formula & space group & system & method & remark & diffusion activation energy at constant vacancy concentration [eV] \\
\hline
niobium diboride (NbB$_{2}$) & No. 191 & vacancy-mediated migration of Y, substitutional on the Nb site, paired with V_Nb & RPBE on r²SCAN geometries & the same calculation in r2SCAN missed its lab check & 5.83 \\
titanium monosilicide (TiSi) & No. 62 & vacancy-mediated migration of Cr, on the Ti site, paired with a V_Ti, axes b < c < a & RPBE on r²SCAN geometries & the same calculation in r2SCAN missed its lab check & 2.74 \\
vanadium aluminum carbide (V$_{2}$AlC) & No. 194 & vacancy-mediated migration of Ta, substitutional on the Al site, paired with V_Al & r²SCAN & this method missed its lab check & 1.35 \\
nickel monosilicide (NiSi) & No. 62 & vacancy-mediated migration of Hf, substitutional on the Ni site, paired with a Ni vacancy, b < a < c setting & PBEsol on r²SCAN geometries & the same calculation in r2SCAN missed its lab check; an upper bound & 1.42 \\
Al$_{3}$Ni$_{2}$ & No. 164 & vacancy-mediated migration of Mg, from substitutional Mg on the Ni sublattice plus an Ni vacancy, the most stable pair having Mg on an Al site & r²SCAN & this method missed its lab check; an upper bound & 1.93 \\
TiRu & No. 221 & vacancy-mediated migration of Sc, substitutional on the Ti site, paired with V_Ti & PBEsol on r²SCAN geometries & the same calculation in r2SCAN missed its lab check; an upper bound & 2.70 \\
tungsten carbide (WC) & No. 187 & vacancy-mediated migration of Y, substitutional on the W site, paired with V_W & PBEsol on r²SCAN geometries & the same calculation in r2SCAN missed its lab check; may not be converged with the cell's size & 3.00 \\
ditantalum nitride (Ta$_{2}$N) & No. 162 & vacancy-mediated migration of Y, substitutional on the Ta site, paired with V_Ta & r²SCAN & this method missed its lab check & 3.60 \\